DFT results

| crystal | symmetry | system | theory | remark | result |
|---|---|---|---|---|---|
| fluorite-type cobalt disilicide | - | - | LAK | - | density of states within about 0.2 eV of the Fermi energy 0.327 states/eV per atom; ⟨v$_{F}$⟩ 7.722 10⁵ m/s |
| VSSe | P$\bar{6}$m2 | - | PBE | - | density of states within about 0.2 eV of the Fermi energy 0.532 states/eV per atom; spin polarization near the Fermi level -35.69 %; maximum spin magnetic moment on a single atom 1.011 Bohr magnetons |
| SnSi$_{4}$C$_{3}$Ge$_{2}$ | R3m | at 3 GPa | PBE | - | density of states within about 0.2 eV of the Fermi energy 0.154 states/eV per atom |
| Nb2CAs MAX phase | P63/mmc | +1.5% biaxial strain in the (0001) plane | LDA | - | density of states within about 0.2 eV of the Fermi energy 0.336 states/eV per atom |
| CdSnSe2 | P4mm | - | r2SCAN+rVV10 | doubtful | density of states within about 0.2 eV of the Fermi energy 0.129 states/eV per atom |
| CoPt2Al | R3m | on the lattice of CoPt2Ni | PBEsol | - | density of states within about 0.2 eV of the Fermi energy 0.943 states/eV per atom; ⟨v$_{F}$⟩ 3.177 10⁵ m/s; spin polarization near the Fermi level -40.75 %; maximum spin magnetic moment on a single atom 1.024 Bohr magnetons; direction-averaged Drude plasma frequency 5.656 eV; in-plane Drude plasma frequency 6.420 eV |
| CdVSc | I4mm | - | r²SCAN | - | density of states within about 0.2 eV of the Fermi energy 0.736 states/eV per atom; ⟨v$_{F}$⟩ 2.554 10⁵ m/s |
| FeCl2 | - | sheet | PBEsol | - | density of states within about 0.2 eV of the Fermi energy 0.725 states/eV per atom; spin polarization near the Fermi level -100 %; maximum spin magnetic moment on a single atom 3.494 Bohr magnetons |
| BaSb$_{2}$ | C2/m | - | SCAN | doubtful | density of states within about 0.2 eV of the Fermi energy 0.226 states/eV per atom |
| BiAgCs$_{2}$Sb$_{2}$ | P$\bar{4}$m2 | - | RPBE | - | density of states within about 0.2 eV of the Fermi energy 0.248 states/eV per atom |
| SnSi$_{2}$CGe$_{2}$ | Imm2 | +1.5% shear strain between [001] and [100] | WC | - | density of states within about 0.2 eV of the Fermi energy 0.223 states/eV per atom; strain energy 0.552 meV per atom; shear component of the stress tensor 0.634 GPa |
| BiCa$_{6}$SiN$_{2}$ | Fm$\bar{3}$m | - | LDA | - | density of states within about 0.2 eV of the Fermi energy 0.536 states/eV per atom |
| Mo$_{2}$W | Fmmm | -2% biaxial strain in the (100) plane | PBE | - | density of states within about 0.2 eV of the Fermi energy 0.552 states/eV per atom; ⟨v$_{F}$⟩ 7.634 10⁵ m/s; strain energy 22.30 meV per atom; average of the two in-plane principal stresses (tension taken as positive) -11.14 GPa |
| CdCuC$_{2}$O$_{6}$ | R$\bar{3}$ | - | PBE | - | density of states within about 0.2 eV of the Fermi energy 0.495 states/eV per atom; spin polarization near the Fermi level -99.88 %; maximum spin magnetic moment on a single atom 0.613 Bohr magnetons |
| Al$_{4}$TeSeP$_{2}$ | Fmm2 | - | LDA | - | density of states within about 0.2 eV of the Fermi energy 0.308 states/eV per atom |
| Sn$_{3}$SiC$_{2}$ | P3m1 | +1.2% biaxial strain in the (0001) plane | rVV10 | - | density of states within about 0.2 eV of the Fermi energy 0.296 states/eV per atom; strain energy 3.525 meV per atom; average of the two in-plane principal stresses (tension taken as positive) 2.260 GPa |
| Pt5InP | P4/mmm | - | PBE | - | density of states within about 0.2 eV of the Fermi energy 0.194 states/eV per atom |
| PbAg$_{2}$Li | Fm$\bar{3}$m | on the lattice of LiAg2Sn | PBE | - | density of states within about 0.2 eV of the Fermi energy 0.239 states/eV per atom; ⟨v$_{F}$⟩ 10.70 10⁵ m/s |
| CdIn2Ge2 | I41/amd | - | PBE | - | density of states within about 0.2 eV of the Fermi energy 0.449 states/eV per atom |
| PtCoFe$_{6}$ | P4/mmm | +0.5% biaxial strain in the (001) plane | PBE | - | density of states within about 0.2 eV of the Fermi energy 0.609 states/eV per atom; spin polarization near the Fermi level -36.47 %; maximum spin magnetic moment on a single atom 2.752 Bohr magnetons |
| InMgLa$_{6}$C$_{2}$ | P4/mmm | - | PBEsol | - | density of states within about 0.2 eV of the Fermi energy 1.101 states/eV per atom |
| SnTe$_{2}$ (tin ditelluride) | - | sheet | LDA | - | density of states within about 0.2 eV of the Fermi energy 0.500 states/eV per atom |
| NbWSSe3 | P3m1 | - | PBE+D3(BJ) | - | density of states within about 0.2 eV of the Fermi energy 0.455 states/eV per atom |
| AlNb$_{3}$C$_{2}$N$_{2}$ | Cm | - | PBEsol | - | density of states within about 0.2 eV of the Fermi energy 0.391 states/eV per atom |